Calculated properties

compound & space group & system & theory & result & experimental value \\
\hline
PtRh2Co3 & P1 & - & r2SCAN+rVV10 & DOS near E$_{F}$ (about ±0.4 eV) 0.848 states/eV per atom; spin polarization near the Fermi level -50.05 %; largest atomic spin magnetic moment 2.198 μ_B & - \\
C54 titanium disilicide & - & - & LDA & heat of formation -0.66 eV per atom & formation enthalpy = -42.9 kcal/mol (orthorhombic) \\
tetragonal Mg$_{2}$Sc & No. 141 & substitutional In on the Mg site (next to 7 Mg and 7 Sc), 12.5% In substitution & PBE & DOS near E$_{F}$ (about ±0.4 eV) 0.961 states/eV per atom & - \\
rhombohedral Co$_{3}$FeZr$_{2}$ & No. 166 & - & PBEsol & DOS near E$_{F}$ (about ±0.4 eV) 1.181 states/eV per atom; spin polarization near the Fermi level -23.20 %; largest atomic spin magnetic moment 1.918 μ_B & - \\